Computed values

When LaPtO4 in P-1, no. 2 is calculated with HSE, the bulk modulus is 94 GPa.
When Cu2In2SeSTe2 in C2 is calculated with PET-MAD-S 1.6+D3(BJ) (machine-learned potential), the bulk modulus is 58 GPa.
When Ni6SnSb in P-6m2 is calculated with GGA-PBEsol, the bulk modulus is 192 GPa.
We ran GGA-PBEsol on Cs2MgIBr3 in Immm, no. 71 and found that its bulk modulus is 16 GPa.
When Sr2MgSb2 in Cmc21 is calculated with GGA-PBEsol, the bulk modulus is 33 GPa.
When Hf4CN in I-4m2 is calculated with GGA-PBEsol, the bulk modulus is 180 GPa.
When SrGeAs2O8 in C2/m is calculated with MACE-MPA-0 (machine-learned potential), the bulk modulus is 62 GPa.
We ran MACE-MPA-0 (machine-learned potential) on Sr2TiAlO6 in Fm-3m and found that its bulk modulus is 152 GPa.
When Cs2LaBiSe4 in P2/m, no. 10 is calculated with GGA-PBEsol, the bulk modulus is 35 GPa.
We ran SevenNet-l3i5 (machine-learned potential) on La6Zn4AlSi in I4/mmm, no. 139 and found that its bulk modulus is 50 GPa.
When Ru2AlGa in P4/mmm, no. 123 is calculated with r²SCAN, the bulk modulus is 227 GPa.
We ran MACE-MPA-0 (machine-learned potential) on CuV2Te4 in C2/m and found that its bulk modulus is 48 GPa.